First-principles data

Task: estimate the transition-state theory on r²SCAN+rVV10 result for a single Zn adatom at a densely packed step edge of Al(100) (remark: this method missed its lab check on barriers).
Answer: single-path rate of terrace migration by hopping at 25 °C 4.8 s⁻¹, single-path rate of terrace migration by hopping at 100 °C 1300 s⁻¹, single-path rate of terrace migration by hopping at 250 °C 750000 s⁻¹ and single-path rate of terrace migration by hopping at 400 °C 2.6e+07 s⁻¹

Task: estimate the transition-state theory on RPBE with PBEsol's prefactor result for a single Sn atom adsorbed at an A-type, square-microfaceted step of Rh(111) (remark: the same calculation in r2SCAN+rVV10 missed its lab check on barriers; only a scale, as the barrier is under 3 kT).
Answer: single-path rate of terrace migration by hopping at 250 °C 1.2e+11 s⁻¹ and single-path rate of terrace migration by hopping at 400 °C 2.2e+11 s⁻¹

Task: estimate the transition-state theory on r²SCAN+rVV10 with PBEsol's prefactor result for an isolated Ag adatom at the B-type step (triangular microfacet) on Hf(0001) (remark: this method missed its lab check on barriers; the slab's magnetism may be an artefact).
Answer: single-path rate of terrace migration by hopping at 25 °C 9.2e+09 s⁻¹ and single-path rate of terrace migration by hopping at 100 °C 2.5e+10 s⁻¹

Task: estimate the transition-state theory on RPBE with r²SCAN+rVV10's prefactor result for a single Al atom adsorbed at an A-type, square-microfaceted step of Os(0001) (remark: the same calculation in r2SCAN+rVV10 missed its lab check on barriers).
Answer: single-path rate of terrace migration by hopping at 25 °C 3.9e+09 s⁻¹, single-path rate of terrace migration by hopping at 100 °C 1.6e+10 s⁻¹, single-path rate of terrace migration by hopping at 250 °C 7.7e+10 s⁻¹ and single-path rate of terrace migration by hopping at 400 °C 1.9e+11 s⁻¹